Simulation summary

We ran DFT-r2SCAN on Ga2La4N (C2/m) and found that its plasma energy is 2.12 eV, its square root of the mean-square Fermi velocity is 2.63 ×10⁵ m/s, its electrical resistivity times electron MFP is 31.4 ×10⁻¹⁶ Ω m², its lowest plasma frequency ω_p is 1.53 eV, its ħω_p (max) is 2.83 eV and its ρλ along the most favorable axis is 19.6 ×10⁻¹⁶ Ω m².